First-principles data

## In-Zn-O in the amorphous phase (In:Zn at. ratio 1:1), In atom (bonded to 6 O; 3.43 Å from the defect) at interstitial H (charge -1; as a hydroxyl; nearest metals Zn at 2.5 Å, Zn at 2.5 Å, Zn at 2.6 Å, In at 2.6 Å and In at 2.6 Å)
r2SCAN meta-GGA results
remark: not checked against measurements; a learned potential made the glass; metals trap two of the electrons, and in HSE06 such forms are almost never as stable as charge +1; without the cell's charged background, about 0.2 eV higher per unit of positive charge; with the core hole its sign may differ
initial-state contribution to the In 1s binding energy shift from the average over In atoms in the defect-free film: -0.34 eV
initial-state ΔBE(In 1s) vs. the same atom without the defect: 0.07 eV

## a-In–Ga–Zn–O with cation ratio In:Ga:Zn = 10:1:1, In atom (bonded to 6 O; 3.66 Å from the defect) (the higher in coupling of 2 such) at an O vacancy holding two H (charge 0; as two H on metals; the missing O was bonded to 4 In; nearest metals In at 2.1 Å, In at 2.2 Å, In at 2.3 Å, In at 2.3 Å and In at 3.4 Å)
LAK on r²SCAN geometries results
remark: such values missed their lab check, which had only other elements; a learned potential made the glass
C_Q(¹¹⁵In): 196 MHz

## aqueous-phase Si–F bond breaking induced by the OH⁻ ion in Si(SiH₃)₃–F (model cluster for halogen-etched silicon), associative pathway, 2 additional explicit waters, etchant concentration 1 mol/L
PBE0-D3(BJ)/SMD//B3LYP-D4 results
remark: this method missed its lab check; rough, as its top isn't a saddle
largest free energy barrier at 25 °C measured from the reactants or any preceding minimum: 36.8 kJ/mol
decadic logarithm of the Eyring–Polanyi rate per bond in s⁻¹ at 25 °C with etchant at 1 mol dm⁻³: 6.3

## monoclinic HfO₂, Pd replacing Hf (PdHf), total spin moment of 1 μB in the -1 charge state and 0 μB in the -2 charge state, with a metastable structure in the -1 charge state
r2SCAN meta-GGA results
remark: a lower electronic state was found; the carrier changes its orbital on the way; such barriers missed their lab check, and real ones can be far lower
Marcus electron-capture barrier, q = -1: 0.65 eV

## Mo-substitutional Ag in freestanding ML 2H-MoS₂
r²SCAN+rVV10 results
remark: such values missed their lab check
ε(-2/-1) − E_v: 2.27 eV
E_c − ε(-2/-1): -0.50 eV
(-1/-2) transition level referenced to vacuum: -3.89 eV

## amorphous InGaZnO4 of low density (4.75 g/cm³), O atom (neighbours Ga at 1.85 Å (which has 4 O), Zn at 1.96 Å (4 O), In at 2.04 Å (5 O)), defect-free, quenched sample 4
r2SCAN meta-GGA results
remark: not checked against measurements; a learned potential made the glass
initial-state contribution to the O 1s binding energy shift from the average over O atoms in the defect-free film: -0.46 eV

## the gas-phase ion-pair formation e⁻ + PO(OMe) → PO⁻ + OCH3⁺ (rearranged) + e⁻
r²SCAN-D4//ωB97X-D3(BJ) results
remark: not checked against measurements
minimum energy thermochemically required for the reaction at 0 K: 10.24 eV

## bare Co(0001) surface, surface Co atom (bonded to 9 Co, and to S of the adsorbate; 0.1 Å above the adsorbate-free surface's top heavy atom; one of 2 alike) beside reacted MeSH (split into CH3S (on Co) and H (on Co)), coverage 1.19 × 10¹⁴ cm⁻²
r²SCAN ΔSCF on r²SCAN+rVV10 geometries results
remark: its lab check passed, but had no case like this; its calibration, in a metal, may not carry over; other products may be lower; about the mean of a spin-split line
Fermi-referenced Co 2p3/2 XPS binding energy calibrated to a single measured peak: 778.31 eV

## an O vacancy with added NH near the interface of amorphous HfO2 on amorphous InGa3Zn2O8, 0.7 Å into the amorphous InGa3Zn2O8 from interface 1
TASK results
remark: one site in one model; the passivant doesn't stay bonded at the defect; includes a wider rearrangement of the stack; the same calculation in HSE06 missed its lab check
defect level (+4/0) above E_V of a-InGa₃Zn₂O₈: 1.32 eV

## SiO₂/Si(110) stack, Si atom (bonded to 3 Si at 2.37 to 2.53 Å; 2.0 Å from the defect's centre; 3.0 Å into the Si from the interface) at a Si vacancy (charge 0; 4.8 Å into the Si from the interface) in a stack
PBEsol ΔSCF on HSE06 geometries results
remark: atoms' shifts narrowly missed their lab check; one small model of the interface; the frozen core made Si's shifts 12% too large in test molecules
ΔBE(Si 2p) vs. the interior mean of defect-free Si: 0.17 eV
initial-state (IS) core-level shift ΔE_IS of Si 2p, with the mean binding energy inside the defect-free silicon taken as zero: 0.54 eV
final-state contribution to the Si 2p core-level shift relative to the mean line inside defect-free Si: -0.37 eV

## isolated neutral Ar–Ta diatomic system, spin-polarized (unrestricted), lowest state found
scalar-relativistic MP2 results
remark: unlike r2SCAN's
number of unpaired electrons (n_α − n_β) at r = 0.8 Å: 1
number of unpaired electrons (n_α − n_β) at r = 2.2 Å: 3

## β-Si₃N₄(0001) functionalized with NH₂ at 6.0/nm² and NH at 6.0/nm², band of the antisymmetric Si-N stretch of NH bonded to two Si (mixed with the bend of NH bonded to two Si; one mode per cell) at the reacting site after the step N-H* + MoF6 → N-MoF5* + HF, A_cell = 1.5 nm²
rev-vdW-DF2 results
remark: not checked against measurements; the product may have lower forms; less sure, as it couples to atoms that were held
IR band intensity per simulation cell (electric field along the surface normal): 2.6 km/mol

## initially clean w-ZnO(101̄0) after exchanging 6.0 O per nm² for 2 Br each, reaction O(surface) + 2 HBr(g) → 2 Br(surface) + H2O(g), A = 1.34 nm² per surface cell
rev-vdW-DF2//r²SCAN+rVV10 results
remark: not checked against measurements
cumulative average reaction energy up to this coverage, starting from zero: -2.04 eV
incremental reaction energy, averaged from 4.5 per nm² up to this coverage: -1.27 eV

## isolated neutral Ar–As diatomic system, spin-polarized (unrestricted), lowest state found
scalar-relativistic r²SCAN results
expectation value of S² at a separation of 0.2 Å: 3.75
expectation value of S² at a separation of 0.25 Å: 3.75
expectation value of S² at a separation of 0.3 Å: 3.75
expectation value of S² at a separation of 0.35 Å: 0.75
expectation value of S² at a separation of 0.4 Å: 3.76
expectation value of S² at a separation of 0.45 Å: 3.76

## loss of one H from SiH₃OC(CH₃)(CHC(CH₃)(O))* to form SiH₂OC(CH₃)(CHC(CH₃)(O))* and H* on iridium (211)
RPBE//rev-vdW-DF2 results
remark: a lower, chelated state may have been missed; it probably has a faster way to split; the saddle is mainly another motion than the bond's breaking
E_a from the adsorbed reactant: 0.35 eV

## a-SiO₂ with OSi(CH3)3 and OH surface densities of 2.1 and 2.1 nm⁻², band of the antisymmetric Si-O stretch of O bonded to two Si (the 2nd highest in wavenumber of 3 such; one mode per cell), A_cell = 1.5 nm²
rev-vdW-DF2 results
remark: one small patch, and a learned potential made the glass
average interatomic distance in the bonds that stretch: 1.635 Å

## [MoO₂(C₂H₃O₂)(OH)(H₂O)₂] in water, octahedral, singlet, ligand bound by 1 carboxyl O; ligand, in any protonation state: acetate
ωB97M-V/SMD//B3LYP-D4 with 12 explicit outer waters results
total IAO charge on the outer water molecules: 0.23 e

## MgF₂(s) (P42/mnm), etch reaction MgF2(s) + HCOOH(g) → MgF(HCOO)(g) + HF(g)
r²SCAN+rVV10 results
ΔE_overall per atom removed: 3.92 eV

## Au2Pb (Fd-3m), r2SCAN structure
r²SCAN+SOC results
ρ₀λ figure of merit in the constant-mean-free-path approximation: 47.6 ×10⁻¹⁶ Ω m²

## (2×1) reconstruction of clean Si(001), reaction SiH3Cl(g) → SiH2Cl* + H* (dissociative adsorption) at facing atoms of two dimer rows (bare Si and bare Si), lateral cell size 2.36 nm²
rev-vdW-DF2//r²SCAN+rVV10 results
remark: r2SCAN+rVV10 missed its lab check on barriers
E(TS) − E(adsorbed reactants): 0.06 eV
barrier height measured from the separated reactants: -0.39 eV
reverse activation barrier E_a,r: 1.32 eV
overall activation energy (maximum energy increase from any state to any later state): 0.06 eV

## Al2O3, recoiling O atom, corundum structure, bonded to 4 Al, 190-atom cell at 0 K, kicked about 3° off [0001], 49° from pointing at a bonded neighbour, on a line that passes 0.3 Å from the O atom 4.3 Å ahead, one trajectory after a recoil of 35.7 eV
r²SCAN molecular dynamics results
time of maximum E_pot: 44.0 fs
distance between the recoiling atom and its original site at the time of maximum PE: 4.00 Å
closest approach between any two aluminum atoms in the cell: 2.46 Å
Al–O distance of closest approach in the simulation cell: 1.45 Å
closest approach between any two oxygen atoms in the cell: 1.26 Å

## 4H-SiC, Cr replacing C (CrC), site 2a, first coordination shell 4 × Si, average site–Si distance 1.89 Å
DD-RSH-CAM results
r_min(Cr–Si), charge state q = 0: 2.17 Å
chromium displacement from the lattice site in the 0 charge state: 1.13 Å
r_min(Cr–Si), charge state q = -1: 2.11 Å
chromium displacement from the lattice site in the -1 charge state: 1.11 Å

## diamond (C), substitutional W dopant (WC), uncharged, 2 unpaired e⁻
r2SCAN meta-GGA results
W self-force constant (same in all directions): 51.8 eV/Å²

## reaction Ti(SiH₃)Cl₃(g) → TiCl₃(g) + SiH₃(g)
CCSD(T)//ωB97X-D3(BJ) results
remark: not checked against measurements; some of this molecule's thresholds have a large triples correction
energy required to break the bond at T = 0 K: 1.82 eV